First-principles data

Crystal & Space group & System & Functional & Result \\
\hline
Ga2Mn2Se5 & - & isolated sheet, parallel bilayer, Se-on-Se stacking & DFT-HSE06 & IP 4.52 eV \\
PtSn4-type Sn4Ir & - & - & PET-OMat-S (machine-learned potential) & formation energy -0.19 eV per atom \\
ZnAuPt2Sr2Ba2 & P-6m2 & (2+2) SL & DFT-r2SCAN & volume per atom 36.9 Å³/atom \\
RhIrV2 & Cmmm & (2+2) SL & DFT-HSE06 & calculated energy band gap 0.00 eV \\
TaNbFe4Pt2 & P4/mmm & 1 + 1 superlattice & DFT-PBEsol & mean density of states in a window of roughly ±0.4 eV centred on EF 0.894 states/eV per atom; spin polarization near EF -50.25 %; largest atomic spin magnetic moment 1.622 Bohr magnetons; spin-orbit-induced magnetic anisotropy energy (positive for an easy axis) 0.478 meV per atom; magnetocrystalline anisotropy energy per unit volume (positive values favor an easy axis) 5.775 MJ/m³; mL (most magnetic element) 0.045 Bohr magnetons \\
Cd3Mg3S2Te4 & Cm & - & PET-OMat-S (machine-learned potential) & compression modulus 40 GPa \\
NbSiAs & P4/nmm & - & SCAN & mean density of states in a window of roughly ±0.4 eV centred on EF 0.214 states/eV per atom \\
RbCN & R3m & - & DFT-HSE06 & strong-absorption onset (α = 10 μm⁻¹) 7.629 eV; reflectivity at 589 nm 4.560 %; index of refraction at 589 nm 1.543; imaginary refractive index (589 nm) 0.000; index of refraction at 193 nm 1.748; imaginary refractive index (193 nm) 0.000 \\